{"compound": "BaSr2RhO5 (010)", "space_group": "Immm, No. 71", "system": "11.9 Å film", "method": "optPBE-vdW", "remark": "doubtful: it includes the strain energy of another functional's geometry", "surface energy [J/m²]": 1.55}
{"compound": "InGa2P2Sb (010)", "space_group": "Imm2, No. 44", "system": "8.2 Å film", "method": "optB88-vdW", "remark": "doubtful: it includes the strain energy of another functional's geometry", "surface energy [J/m²]": 0.67}
{"compound": "CsNa2F3 (010)", "space_group": "Immm, No. 71", "system": "6.9 Å film", "method": "LDA", "remark": "doubtful: it includes the strain energy of another functional's geometry", "surface energy [J/m²]": 0.46}
{"compound": "Cs2CaI4", "space_group": "I4/mmm", "system": "(100) surface, 9.1 Å film", "method": "SevenNet-0 (machine-learned potential)", "surface energy [J/m²]": 0.07}
{"compound": "Sr2MgS3", "space_group": "P-3m1", "system": "(10-10) surface, 3.5 Å film", "method": "PBEsol", "surface energy [J/m²]": 0.98}
{"compound": "Ta3NbV (100)", "space_group": "C2/m, No. 12", "system": "19.8 Å film", "method": "mBEEF", "remark": "doubtful: it includes the strain energy of another functional's geometry", "surface energy [J/m²]": 2.60}
{"compound": "W2RuSe4 (100)", "space_group": "P-1, No. 2", "system": "13.1 Å film", "method": "HSE06", "surface energy [J/m²]": 0.29}
{"compound": "NbRuGe", "space_group": "P-6m2", "system": "(11-20) surface, 6.4 Å film", "method": "HSE12", "remark": "doubtful: it includes the strain energy of another functional's geometry", "surface energy [J/m²]": 2.56}
{"compound": "MgRuRhSi (110)", "space_group": "F-43m, No. 216", "system": "12.6 Å film", "method": "PBEsol", "surface energy [J/m²]": 2.00}
{"compound": "AuBi2Sb (11-20)", "space_group": "R-3m, No. 166", "system": "10.7 Å film", "method": "LDA", "remark": "doubtful: it includes the strain energy of another functional's geometry", "surface energy [J/m²]": 0.68}
{"compound": "InAlS2 (110)", "space_group": "C2/m, No. 12", "system": "15.2 Å film", "method": "SevenNet-0 (machine-learned potential)", "surface energy [J/m²]": 0.38}
{"compound": "Pt2NiCuAl6 (010)", "space_group": "Cm, No. 8", "system": "4.1 Å film", "method": "SevenNet-0 (machine-learned potential)", "surface energy [J/m²]": 1.16}
{"compound": "Rb2PoBr6 (111)", "space_group": "Fm-3m, No. 225", "system": "12.5 Å film", "method": "HSE06", "surface energy [J/m²]": 0.04}
{"compound": "La4CoTe2 (100)", "space_group": "I4/mmm, No. 139", "system": "4.8 Å film", "method": "PET-OMat-S (machine-learned potential)", "surface energy [J/m²]": 0.45}
{"compound": "Cd3Hg2Se2Te3", "space_group": "Cm", "system": "(010) surface, 6.7 Å film", "method": "r2SCAN", "surface energy [J/m²]": 0.25}
{"compound": "YCu4Zn2 (100)", "space_group": "I4/mmm, No. 139", "system": "15.9 Å film", "method": "HSE06", "remark": "doubtful: it includes the strain energy of another functional's geometry", "surface energy [J/m²]": 1.35}
{"compound": "Nb2RhCo (110)", "space_group": "P4/mmm, No. 123", "system": "4.0 Å film", "method": "HSE06", "remark": "doubtful: it includes the strain energy of another functional's geometry", "surface energy [J/m²]": 2.55}
{"compound": "Sr3Ga2O6 (101)", "space_group": "I4/mmm, No. 139", "system": "11.3 Å film", "method": "vdW-DF2", "remark": "doubtful: it includes the strain energy of another functional's geometry", "surface energy [J/m²]": 0.79}
{"compound": "TiCrAs (10-10)", "space_group": "P-62m, No. 189", "system": "17.0 Å film", "method": "PBEsol", "surface energy [J/m²]": 2.32}
{"compound": "LiTl2GaF6 (11-20)", "space_group": "P-3m1, No. 164", "system": "5.9 Å film", "method": "r2SCAN+SOC", "remark": "doubtful: it includes the strain energy of another functional's geometry", "surface energy [J/m²]": 0.11}
{"compound": "TiMnO4 (001)", "space_group": "P2/c, No. 13", "system": "4.9 Å film", "method": "PBEsol+U", "remark": "not the ground state; doubtful: it includes the strain energy of another functional's geometry", "surface energy [J/m²]": 1.43}
{"compound": "strontium orthostannate (110)", "space_group": "Cmce, No. 64", "system": "13.0 Å film", "method": "LDA", "remark": "doubtful: it includes the strain energy of another functional's geometry", "surface energy [J/m²]": 1.34}
{"compound": "PtNi2Cu3 (11-20)", "space_group": "P-6m2, No. 187", "system": "6.4 Å film", "method": "EAM (force field)", "surface energy [J/m²]": 2.05}
{"compound": "MgZr2Rh (110)", "space_group": "P4mm, No. 99", "system": "9.1 Å film", "method": "WC", "remark": "doubtful: it includes the strain energy of another functional's geometry", "surface energy [J/m²]": 1.78}
{"compound": "hexagonal terbium sesquioxide (0001)", "system": "5.8 Å film", "method": "r2SCAN", "remark": "doubtful: the cells may be in different spin or electronic states, so their differences needn't come from the stated change", "surface energy [J/m²]": 1.32}
{"compound": "PuB12", "space_group": "Fm-3m", "system": "(001) surface, 3.7 Å film", "method": "PBEsol+SOC", "surface energy [J/m²]": 3.98}
{"compound": "Ni3Sb (100)", "space_group": "I4/mmm, No. 139", "system": "3.7 Å film", "method": "PBEsol", "surface energy [J/m²]": 1.82}
{"compound": "NbCo (10-10)", "space_group": "P63/mmc, No. 194", "system": "4.3 Å film", "method": "HSE06", "remark": "doubtful: it includes the strain energy of another functional's geometry", "surface energy [J/m²]": 2.03}
{"compound": "LaY3S6 (010)", "space_group": "P21/m, No. 11", "system": "4.0 Å film", "method": "PET-OMAD-S (machine-learned potential)", "surface energy [J/m²]": 0.49}
{"compound": "BaAgSn (100)", "space_group": "P4/nmm, No. 129", "system": "9.7 Å film", "method": "SevenNet-l3i5 (machine-learned potential)", "surface energy [J/m²]": 0.45}
{"compound": "YZrB4 (11-20)", "space_group": "P6/mmm, No. 191", "system": "4.8 Å film", "method": "HSEsol", "remark": "doubtful: it includes the strain energy of another functional's geometry", "surface energy [J/m²]": 3.15}
{"compound": "LaRu2Ge2", "space_group": "I4/mmm", "system": "(100) surface, 4.3 Å film", "method": "r2SCAN+SOC", "surface energy [J/m²]": 1.76}